When the (110) facet of intermetallic NbW3 (space group Fm-3m, #225) (slab thickness = 4.5 Å) is calculated with HSE06 (remark: doubtful: it includes the strain energy of another functional's geometry), the E_surf is 3.33 J/m^2.

We ran r²SCAN on intermetallic Nb3MoIr6Co6 (space group Imm2, #44) and found that its density of states within about 0.4 eV of the Fermi energy is 0.765 states/eV per atom, its spin polarisation in the vicinity of the Fermi level is -31.81 %, its maximum site-projected spin moment is 1.394 μ_B and its formation energy referenced to the P-6m2 phases of Mo2Ir3Co3 and Nb2Ir3Co3 is 4.238 meV atom⁻¹.

We ran HSE06 on a sheet of Zr2VSe6 (remark: doubtful: the run may have ended in a false, metastable or unconverged electronic or spin state) and found that its work function φ is 5.49 eV.

When intermetallic NbMo3Ir6Co6 (space group Imm2, #44) is calculated with r²SCAN, the density of states within about 0.4 eV of the Fermi energy is 0.663 states/eV per atom, the spin polarisation in the vicinity of the Fermi level is -21.95 %, the maximum site-projected spin moment is 1.493 μ_B and the formation energy referenced to the P-6m2 phases of Mo2Ir3Co3 and Nb2Ir3Co3 is -2.227 meV atom⁻¹.

We ran PBEsol on the (110) facet of Cs2NaTiBr6 (cesium sodium titanium bromide) (space group Fm-3m, #225) (slab thickness = 11.5 Å) and found that its E_surf is 0.17 J/m^2.

When IrCu7 (space group Fm-3m) is calculated with r²SCAN, the density of states within about 0.4 eV of the Fermi energy is 0.481 states/eV per atom.

When a neutral Ti-on-V antisite in SrTiVO5 (space group C2/c) (32-atom cell, from the pure elements) is calculated with r²SCAN, the E_f is -2.07 eV.

We ran HSE06 on the (110) facet of intermetallic MoNi2Zn (space group P4/mmm, #123) (slab thickness = 7.4 Å) and found that its computed band gap is 0.00 eV.

We ran SOGGA11 on chromium substituting for iridium (Cr_Ir) in Ca4IrO6 (calcium iridium oxide) (space group R-3c, #167) (1-in-4 replacement) (remark: doubtful: the moment doesn't fit the electron count, so bands are partly filled on this k-mesh) and found that its computed widest band gap in the vicinity of the Fermi level is 1.486 eV and its computed HOMO-LUMO energy gap ΔEHL is 0.000 eV.

When a neutral Ni vacancy (site 5 of 6) in Pt2Ni6Ge3Si5 (space group Pm) (32-atom cell) is calculated with PBEsol, the density of states within about 0.4 eV of the Fermi energy is 0.313 states/eV per atom.

When Nb2TeSeS2 (space group Pm, #6) is calculated with SCAN+rVV10, the density of states within about 0.4 eV of the Fermi energy is 0.700 states/eV per atom.

When scandium substituting for titanium (Sc_Ti) (next to 12 Co, 2 Ta and 2 Ti) in intermetallic Ti2TaMoCo8 (space group Pmm2, #25) (1-in-4 replacement) is calculated with PBEsol (remark: doubtful), the total magnetization of the cell is 5.647 μ_B.

We ran BEEF-vdW on lead substituting for indium (Pb_In) (site 4 of 4) in In7As5Sb2 (space group I-4m2, #119) (1-in-14 replacement) and found that its energy of substitution is 0.94 eV.

We ran HSE06 on Na4UO5 (sodium uranium oxide) (space group I4/m, #87) and found that its computed band gap is 4.20 eV.

When the (100) surface of CuIn2PSe2 (space group I-4m2) (4.1 Å film) is calculated with HSE12, the E_vac − E_CBM is 3.88 eV.

When the (100) surface of Zr2TiGa2 (space group P4/mbm) (3.5 Å film) is calculated with r²SCAN+SOC, the magnetic moment is 0.69 μB per atom.

We ran rVV10 on tantalum substituting for tungsten (Ta_W) (site 1 of 3) in NbW3Se6Te2 (space group Pm, #6) (1-in-6 replacement) and found that its energy of substitution is -0.83 eV.

We ran mTASK on the (100) facet of RbCaCl3 (rubidium calcium chloride) (space group P4/mbm, #127) (slab thickness = 3.7 Å) and found that its valence band maximum below the vacuum level is 6.97 eV.

When arsenic substituting for tellurium (As_Te) (site 1 of 3) in Cd2Hg2STe3 (space group Cm, #8) (with 8.33% arsenic) is calculated with HSE06, the computed widest band gap in the vicinity of the Fermi level is 0.218 eV and the computed HOMO-LUMO energy gap ΔEHL is 0.000 eV.

We ran r²SCAN+SOC on the (001) surface of Zr2Zn3 (space group Cmcm) (4.2 Å film) and found that its density of states within about 0.2 eV of the Fermi energy is 1.015 states/eV per atom.

We ran r²SCAN+rVV10 on the (110) facet of ordered CoGe0.2Si0.8 (space group P4/m, #83) (slab thickness = 13.6 Å) and found that its E_surf is 1.22 J/m^2.

We ran HSE06 on gallium substituting for aluminum (Ga_Al) (site 1 of 3) in intermetallic Sr4CaAl9 (space group R-3m, #166) (with 11.1% gallium) and found that its density of states within about 0.4 eV of the Fermi energy is 0.380 states/eV per atom.

When the (11-20) surface of Pt2SnBi (space group P-6m2) (6.4 Å film) is calculated with r²SCAN+SOC, the work function φ is 4.49 eV.

We ran r²SCAN+SOC on the (010) surface of Ir2S3 (space group Pbcn) (12.0 Å film) (remark: doubtful: it includes the strain energy of another functional's geometry) and found that its E_surf is 1.44 J/m^2.